{"formula": "Na6Sb2Zn", "sg": "C2/m", "xc": "PBEsol", "average DOS within approximately ±0.2 eV of the Fermi level [states/eV per atom]": 0.246}
{"formula": "Al2CuRh", "sg": "P4mm", "case": "+2% biaxial strain parallel to (001)", "xc": "PBE", "average DOS within approximately ±0.2 eV of the Fermi level [states/eV per atom]": 0.460, "⟨v_F⟩ [10⁵ m/s]": 4.833, "energy relative to the unstrained structure [meV atom⁻¹]": 6.439}
{"formula": "hexagonal molybdenum phosphide", "case": "+1.2% biaxial strain parallel to (0001)", "xc": "PBE", "average DOS within approximately ±0.2 eV of the Fermi level [states/eV per atom]": 0.439, "⟨v_F⟩ [10⁵ m/s]": 5.657, "energy relative to the unstrained structure [meV atom⁻¹]": 4.649, "average in-plane stress (σ_xx + σ_yy)/2 (tensile > 0) [GPa]": 4.306}
{"formula": "NiPtSi2", "sg": "Pmn2_1", "xc": "WC", "average DOS within approximately ±0.2 eV of the Fermi level [states/eV per atom]": 0.271}
{"formula": "CdHg2", "sg": "I4/mmm", "xc": "LDA", "average DOS within approximately ±0.2 eV of the Fermi level [states/eV per atom]": 0.296}
{"formula": "CoGePd3Si3", "sg": "Pm", "case": "+2% biaxial strain parallel to (001)", "xc": "PBE", "average DOS within approximately ±0.2 eV of the Fermi level [states/eV per atom]": 0.309, "energy relative to the unstrained structure [meV atom⁻¹]": 7.547, "average in-plane stress (σ_xx + σ_yy)/2 (tensile > 0) [GPa]": 4.012}
{"formula": "NbSi4Ti3", "sg": "Pmmm", "case": "-2.4% biaxial strain parallel to (001)", "xc": "PBE", "average DOS within approximately ±0.2 eV of the Fermi level [states/eV per atom]": 0.506}
{"formula": "AlBi3In2", "sg": "P3m1", "xc": "LDA", "remark": "doubtful", "average DOS within approximately ±0.2 eV of the Fermi level [states/eV per atom]": 0.059}
{"formula": "ordered Nb0.5Ta0.5N", "sg": "P-6m2", "xc": "LAK", "remark": "doubtful", "average DOS within approximately ±0.2 eV of the Fermi level [states/eV per atom]": 0.033}
{"formula": "westerveldite (iron arsenide)", "case": "+0.75% biaxial strain parallel to (100)", "xc": "PBE", "remark": "doubtful", "average DOS within approximately ±0.2 eV of the Fermi level [states/eV per atom]": 0.235}
{"formula": "Pt2CuAl", "sg": "P4/mmm", "xc": "PBE", "average DOS within approximately ±0.2 eV of the Fermi level [states/eV per atom]": 0.194, "⟨v_F⟩ [10⁵ m/s]": 5.569}
{"formula": "HfN5Nb2Zr2", "sg": "R3m", "case": "-1.6% biaxial strain parallel to (0001)", "xc": "PBE", "average DOS within approximately ±0.2 eV of the Fermi level [states/eV per atom]": 0.344, "average in-plane stress (σ_xx + σ_yy)/2 (tensile > 0) [GPa]": -7.161}
{"formula": "H6HgSr2", "sg": "I4/mmm", "xc": "LDA", "average DOS within approximately ±0.2 eV of the Fermi level [states/eV per atom]": 0.051}
{"formula": "TaSi2 (tantalum disilicide)", "sg": "P6_222", "case": "constrained to the TaGe2 lattice", "xc": "PBEsol", "average DOS within approximately ±0.2 eV of the Fermi level [states/eV per atom]": 0.388}
{"formula": "CMo2N3Ru2", "sg": "P3m1", "case": "at 4 GPa", "xc": "r²SCAN", "average DOS within approximately ±0.2 eV of the Fermi level [states/eV per atom]": 0.791}
{"formula": "CN3Ti4", "sg": "R-3m", "xc": "LDA", "average DOS within approximately ±0.2 eV of the Fermi level [states/eV per atom]": 0.358}
{"formula": "C3Li2Sn2", "sg": "R3m", "xc": "PW91", "average DOS within approximately ±0.2 eV of the Fermi level [states/eV per atom]": 0.327}
{"formula": "PdNi3", "sg": "P4/mmm", "xc": "LDA (VWN)", "average DOS within approximately ±0.2 eV of the Fermi level [states/eV per atom]": 1.830, "spin polarization P close to the Fermi level [%]": -76.69, "largest atomic spin magnetic moment [Bohr magnetons]": 0.709}
{"formula": "α-Ti", "sg": "P63/mmc", "xc": "LDA", "average DOS within approximately ±0.2 eV of the Fermi level [states/eV per atom]": 1.146, "⟨v_F⟩ [10⁵ m/s]": 2.667, "ΔE vs. FCC [meV atom⁻¹]": -52.87}
{"formula": "linzhiite (iron disilicide)", "case": "uniaxial strain ε = -1.5% along [100]", "xc": "PBEsol", "average DOS within approximately ±0.2 eV of the Fermi level [states/eV per atom]": 0.367, "⟨v_F⟩ [10⁵ m/s]": 2.379}
{"formula": "S2Se2VW", "sg": "P-6m2", "case": "uniaxial strain ε = +2% along [1-100]", "xc": "PBE+D3(BJ)", "average DOS within approximately ±0.2 eV of the Fermi level [states/eV per atom]": 0.420, "spin polarization P close to the Fermi level [%]": -47.10, "largest atomic spin magnetic moment [Bohr magnetons]": 0.673, "energy relative to the unstrained structure [meV atom⁻¹]": 4.032, "uniaxial tensile stress (negative in compression) [GPa]": 3.557}
{"formula": "Bi4CdGaSr2", "sg": "I-4m2", "xc": "PBE", "average DOS within approximately ±0.2 eV of the Fermi level [states/eV per atom]": 0.300}
{"formula": "HfO6Ru2Sr", "sg": "R32", "case": "constrained to the SrAl2HfO6 lattice", "xc": "PBEsol", "average DOS within approximately ±0.2 eV of the Fermi level [states/eV per atom]": 0.654, "spin polarization P close to the Fermi level [%]": -12.86, "largest atomic spin magnetic moment [Bohr magnetons]": 0.396}
{"formula": "Ag6InSn", "sg": "P4/mmm", "case": "uniaxial strain ε = -2% along [001]", "xc": "LDA", "average DOS within approximately ±0.2 eV of the Fermi level [states/eV per atom]": 0.296}